Calculated properties

Formula, Symmetry, Case, Method, Result
(100) GeSi2 surface, "C2/m, #12", "5.8 Å film, hydrogen-capped", HSE06, ionization potential 5.30 eV
(110) TiTaRuCo surface, "P4mm, #99", 6.4 Å film, PBEsol, surface energy 2.36 J/m²
Li4OI2, I4/mmm, -, MACE-MPA-0+D3(BJ) (machine-learned potential), volume 18.0 Å³ per atom
(100) TiAl4 surface, "C2/m, #12", 3.6 Å film, PBE, density of states within about 0.2 eV of the Fermi level 1.053 states/eV per atom